Computed values

ThSe [Pm-3m], (110) surface, 10.2 Å film; r²SCAN; vacuum work function 2.32 eV
Mg₅Pt₂ [C2/c, #15], (001)-oriented surface, t_film = 3.7 Å; r²SCAN; vacuum work function 2.92 eV
ErPd₂Si₂ [I4/mmm, #139], (100)-oriented surface, t_film = 4.1 Å; GGA-PBEsol; vacuum work function 4.32 eV
iron(II) niobate [C2/m, #12], (010)-oriented surface, t_film = 3.7 Å; GGA-PBEsol; vacuum work function 4.34 eV
CaRh₂GeP [I4mm, #107], (100)-oriented surface, t_film = 4.0 Å; GGA-PBEsol; vacuum work function 4.16 eV
Hf₂ZrTiTe₈ [C2/m, #12], 2D sheet, 2-layer-thick film; r2SCAN+D3(BJ); vacuum work function 4.92 eV
BaFeSi3, (100) film, about 8 Å thick (on the ordered crystal's own axes), with Ni for the outermost Fe; HSE; vacuum work function 3.33 eV
Ru2Co2CuAl5 [P4/mmm], (110) surface, 8.4 Å film; r²SCAN; vacuum work function 4.85 eV
Y₄CoAg [C2/c, #15], (100)-oriented surface, t_film = 8.1 Å; HISS (remark: doubtful: the cells may differ in a second way, such as a distortion that only some of them made, so their differences needn't come from the stated change); vacuum work function 3.19 eV
MgRu₂Ge₂ [I4/mmm, #139], (100)-oriented surface, t_film = 4.2 Å; r2SCAN+SOC; vacuum work function 4.55 eV
AgAl3 [P4/nmm], (100) surface, 7.2 Å film; r2SCAN+D4; vacuum work function 4.12 eV
MgTi₅ [P-6m2, #187], (11-20)-oriented surface, t_film = 5.8 Å; r²SCAN; vacuum work function 3.34 eV
TiRu₂Ni₃Al₄ [P4mm, #99], (110)-oriented surface, t_film = 4.2 Å; HSE12s; vacuum work function 4.61 eV
HfTi5In6 [Immm], (001) surface, 6.3 Å film; optB88-vdW; vacuum work function 4.20 eV
Nb₃MoAl₂C₂ [P3m1, #156], (11-20)-oriented surface, t_film = 4.6 Å; GGA-PBEsol; vacuum work function 3.73 eV
CeRhPb [P-62m, #189], (10-10)-oriented surface, t_film = 13.1 Å; GGA-PBEsol; vacuum work function 3.12 eV
Zr₂AuAg [I4/mmm, #139], (100)-oriented surface, t_film = 10.6 Å; mTASK; vacuum work function 3.02 eV
Ti₅MoZn₄ [P4/mmm, #123], (110)-oriented surface, t_film = 4.5 Å; HSE; vacuum work function 4.28 eV
TiCoGe₂ [P4/nmm, #129], (100)-oriented surface, t_film = 5.5 Å; HSE; vacuum work function 4.40 eV
LaRhAgGa₂ [P4/nmm, #129], (100)-oriented surface, t_film = 8.6 Å; OFR2; vacuum work function 3.77 eV
Ti₄WRu₃ [P4/mmm, #123], (110)-oriented surface, t_film = 10.8 Å; r2SCAN+rVV10; vacuum work function 4.63 eV
Fe₃PtNi₃ [I4mm, #107], (100)-oriented surface, t_film = 3.8 Å; HSE (remark: doubtful: the cell's symmetry or starting geometry may have kept it from a lower structure); vacuum work function 3.94 eV
InAlSe3 [R3m], sheet, 2 layers; DFT-LDA (remark: doubtful); vacuum work function 6.14 eV
LuAu₃ [Pmmn, #59], (100)-oriented surface, t_film = 9.8 Å; r2SCAN+rVV10; vacuum work function 4.34 eV
SrMg₂Rh₂ [P4/mbm, #127], (100)-oriented surface, t_film = 3.9 Å; DFT-LDA; vacuum work function 3.24 eV
Nb₄RhPt₃ [P4/mmm, #123], (110)-oriented surface, t_film = 5.9 Å; r²SCAN; vacuum work function 4.51 eV
Hf₅Bi₄ [I4/m, #87], (001)-oriented surface, t_film = 7.6 Å; BEEF-vdW; vacuum work function 4.35 eV
W4Mn [I4/m], (100) surface, 3.4 Å film; r2SCAN+rVV10; vacuum work function 4.07 eV
Pd₂Au₂Cu [C2/m, #12], (110)-oriented surface, t_film = 14.1 Å; HSE; vacuum work function 4.88 eV
Ru₅PdGa₆ [Immm, #71], (001)-oriented surface, t_film = 19.1 Å; HSE12s; vacuum work function 4.75 eV
Sc₅SeS₅ [P-1, #2], (010)-oriented surface, t_film = 5.5 Å; r²SCAN; vacuum work function 3.42 eV
Y₂PTe [R-3m, #166], (11-20)-oriented surface, t_film = 8.1 Å; DFT-LDA; vacuum work function 3.64 eV